crystal  space group  case  expt.  theory  remark  result
BiBaKTeO6  P4/nmm  -  -  HSE  -  formation energy from the elements -1.65 eV per atom
ordered MnCo2Sn0.5Si0.5  P4/mmm  -  -  GGA-PBE  -  magnetization M 1.25 Bohr magnetons per atom
Co4LuB4  P4_2/n  -  -  r²SCAN  the magnetic order is undecided  maximum atomic magnetic moment μ_max 0.27 μ_B; magnetization 0.00 T; absolute spin polarisation at the Fermi level 0.0 %; magnetic energy difference ΔE = E_other − EFM (lowest-energy other order) -1.2 meV per magnetic atom
Ag3Zr4  I4/mmm  -  -  r²SCAN  -  calculated VBM–CBM gap 0.00 eV
SnMn3N antiperovskite  -  -  -  r²SCAN  -  cell volume per atom 13.7 Å³/atom
Si3O6N  Cmc2_1  -  -  r²SCAN  -  cell volume per atom 15.4 Å³/atom
AlTlO2  Fd-3m  -  -  GGA-PBE  -  calculated lowest direct bandgap 2.42 eV
thallium(I) nitrate (TlNO3)  Pnma  -  -  r2SCAN+rVV10  -  cell volume per atom 15.8 Å³/atom
RuFe2CoO6  R3  -  -  r2SCAN+U  -  cell volume per atom 10.3 Å³/atom
Ba2LaBiSe2  I4/mmm  -  -  GGA-PBE  -  magnetization M 0.00 Bohr magnetons per atom
CdK2O2  Pbcn  -  -  r²SCAN  -  formation energy from the elements -1.30 eV per atom
ordered NaTa0.5Nb0.5O3  R3  -  -  r²SCAN  -  formation energy from the elements -2.82 eV per atom
Sn2Na2O3  I2_13  -  -  r2SCAN+rVV10  -  Qox (first step, Na extraction) 162 mAh/g; theoretical Na capacity of the first reduction plateau 40 mAh/g
NaCaSb  Pnma  -  -  GGA-PBE  -  cell volume per atom 29.5 Å³/atom
potassium triborate (KB3O5)  P2_12_12_1  -  K2B6O10 (phase not stated): formation enthalpy = -1107.4 kcal/mol (polycrystal, 298 K, solution calorimetry)  r2SCAN+rVV10  -  formation energy from the elements -2.58 eV per atom
FeY2Te4  R-3m  -  -  r²SCAN  -  formation energy from the elements -1.07 eV per atom
VNa2F4  Cmmm  -  -  r2SCAN+U  -  cell volume per atom 13.9 Å³/atom
ScVO3  Cc  element: V  -  r2SCAN+U+V (U and V by linear response)  -  largest magnetic moment on any atom calculated with r2SCAN+U+V 1.55 μ_B
InTlO2F2  F222  -  -  r²SCAN  -  cell volume per atom 13.4 Å³/atom
lead fluoroberyllate (PbBeF4)  P4/n  -  -  r2SCAN+rVV10  -  theoretical density 6.68 g cm⁻³; cohesive energy (E_coh) 4.82 eV per atom
Mo2TiC2  Pbcn  -  -  r²SCAN  -  modulus of elasticity in shear 151 GPa; modulus of elasticity 380 GPa
Y2BiO3Br3  P4/nmm  -  -  HSE  -  calculated lowest direct bandgap 3.45 eV
RbOH·2H2O  P4mm  compare: elements  RbOH(H2O)2 (phase not stated): formation enthalpy = -250.8 kcal/mol (298 K)  GGA-PBE  -  volume per atom (PBE) 10.85 Å³/atom; ΔEf (PBE) -1.163 eV per atom
LiMgBO3  P-6  -  -  r²SCAN  -  formation energy from the elements -2.71 eV per atom